First-principles data

reaction NbCp(CO)3* → NbCp(CO)2* + CO* on Si-terminated NbSi2(10-12) / harmonic transition-state theory on r²SCAN+rVV10//rev-vdW-DF2 (remark: the same calculation in rev-vdW-DF2 missed its lab check on barriers; the surface itself rearranges; the barrier may be too low, as DFT didn't follow the whole path; the barrier may be far too high, as the path may not begin at the reactant's lowest pose; an earlier saddle may be higher) / log10 k$_{fwd}$ (s⁻¹) at 200 °C: 8.8 / log10 k$_{fwd}$ (s⁻¹) at 300 °C: 9.6 / log10 k$_{fwd}$ (s⁻¹) at 400 °C: 10.2
Al(dmap)(CH3)2 adsorbed on Cu(111), dmap: 1-dimethylamino-2-propoxide / r²SCAN+rVV10//rev-vdW-DF2 (remark: the same calculation in rev-vdW-DF2 missed its lab check on binding energies) / adsorption Gibbs free energy ΔG$_{ads}$(T, p) at T = 200 °C and p = 10 Pa, harmonic approximation: 0.13 eV / adsorption Gibbs free energy ΔG$_{ads}$(T, p) at T = 300 °C and p = 10 Pa, harmonic approximation: 0.41 eV / adsorption Gibbs free energy ΔG$_{ads}$(T, p) at T = 400 °C and p = 10 Pa, harmonic approximation: 0.68 eV
asymmetric coincidence-site-lattice GB in bcc W, Σ = 75, 52.2°, (3 $\bar{4}$ 0)/(2 $\bar{1}$1 10), with C interstitial, site ranked 3 of 135 from the most stable by a learned potential, 0.66 solute atoms per nm² / DFT-PBEsol (remark: not checked against measurements) / E$_{seg}$ relative to the most stable site in bulk W (negative if bound): -2.55 eV
methyl-functionalized amorphous SiO$_{2}$ (model of SiOCH) with 2.8 Si-CH$_{3}$/nm² and 1.4 OH/nm², reaction [C4H10O3P]* + Ru(PhEt)(Et-chd) → [C4H10O3P]Ru(PhEt)* + Et-chd (Ru(PhEt)(Et-chd) = (1-ethyl-1,4-cyclohexadiene)(ethylbenzene)ruthenium) at a full inhibitor layer of butylphosphonic acid (bound by BuPO3H2 + OH* → PC4H10O3* + H2O; 0.7 per nm²), 1.45 nm² cell, gas at 10 Pa / transition-state theory on HSE06-D3(BJ)//r²SCAN+rVV10 (remark: not checked against measurements; from a constrained structure, not a true saddle; one patch of a glass that a learned potential made; the constraint may raise the top; the products lie above the transition state; the slab may have a lower form; with estimated vibrations) / log₁₀ of the net reaction rate per surface site (s⁻¹) at 150 °C, side reactions ignored: -28.7 / log₁₀ of the net reaction rate per surface site (s⁻¹) at 250 °C, side reactions ignored: -23.2 / log₁₀ of the net reaction rate per surface site (s⁻¹) at 350 °C, side reactions ignored: -19.5
interstitial fluorine in amorphous indium gallium zinc oxide (In:Ga:Zn = 1:2:1), at a site where it rests at charge -1 as a fluoride ion, with F bonded to Ga at 2.11 Å, Zn at 2.12 Å, Ga at 2.34 Å, In at 2.49 Å, Fermi level at the conduction band minimum, against ½F2 / DD-PBE0 (remark: a learned potential made the glass; not checked against measurements; one site in one model) / formation energy in charge state -1: -3.47 eV
V-doped polar orthorhombic (Pca2_1) HfO$_{2}$ with V on 12.5% of the cation sites and compensating vacancies on 3.12% of the cation sites, stress-free, one quasi-random Hf27V4O64 cell / r²SCAN+rVV10 / average transverse effective charge Z*$_{T}$ of V: 5.24 e / average transverse effective charge Z*$_{T}$ of Hf: 5.30 e / average transverse effective charge Z*$_{T}$ of O: -2.56 e
indium zinc oxide (amorphous, 1 In per 2 Zn), O atom (neighbours Zn at 1.95 Å (which has 4 O), In at 2.04 Å (5 O), In at 2.05 Å (4 O); 5.42 Å from the defect) at an O vacancy holding one H (charge 0; as H on metal; the missing O was bonded to 1 In and 2 Zn; nearest metals Zn at 1.8 Å, Zn at 2.0 Å, In at 2.1 Å, In at 3.2 Å and Zn at 3.3 Å) / DFT-r2SCAN (remark: a learned potential made the glass; it may ionize in a larger cell; this form is never the stable one in HSE06) / s-channel spin population in the atom's projector augmented-wave sphere: 0.007 electrons / atomic p spin population (PAW sphere): 0.053 electrons
diamond-cubic germanium (space group Fd$\bar{3}$m, No. 227), substitutional F (FGe) / DD-RSH-CAM (remark: this charge state isn't settled) / d$_{NN}$(F–Ge) at q = -3: 1.80 angstrom / F displacement from the ideal lattice site, charge state -3: 1.42 angstrom
reaction Al(CH3CH(CH2)CH3)2(Cp)* → Al(CH3CH(CH2)CH3)2* + (Cp)* on Al-terminated RuAl(100) / optB88-vdW//rev-vdW-DF2 (remark: this method puts whole depositions too far uphill) / reaction energy relative to isolated adsorbed species, without coadsorbate interactions: 0.06 eV
the gas-phase reaction BH2OC(CH3)(CHC(CH3)(O)) → CH3C(O)CHCCH2 + BH2OH / CCSD(T)//PBE0-D3(BJ) (remark: not checked against measurements) / ΔH_298K of reaction: 194.7 kJ/mol
a free-standing (11-20) film of 6 cation layers cut from α (corundum, R-3c) Al2O3, indexed on a 4.8 × 4.8 × 13.0 Å cell, with 1 × (O added as a peroxide) on each face per 36 Å² cell / r²SCAN+rVV10 (remark: not checked against measurements) / mean bond length of peroxide O bound to 2 cations (at the surface): 1.86 Å / mean Bader charge of peroxide O bound to 2 cations (at the surface): -0.96 e
gaseous CoI(CO), name: carbonyliodocobalt / ωB97M-V//ωB97X-D3(BJ) (remark: a ground state's spin is unsure) / cation relaxation energy (E$_{relaxed}$ − E$_{neutral}$ geometry): -0.18 eV